HSE06 on r²SCAN geometries run on a-InGaZnO4 at a low density of 4.75 g/cm³, Ga atom (bonded to 4 O; 2.51 Å from the defect) at interstitial H (charge +1; as a hydroxyl; nearest metals Ga at 2.5 Å, Ga at 2.5 Å, Zn at 2.6 Å, In at 2.9 Å and In at 3.2 Å) (remark: such values missed their lab check; a learned potential made the glass; the structure isn't a minimum in HSE06) finished: nuclear quadrupole coupling constant C_Q of ⁷¹Ga = 16.9 MHz